At the r2SCAN level, YCuSe2 (P2/m) shows a ΔEf of -1.43 eV per atom.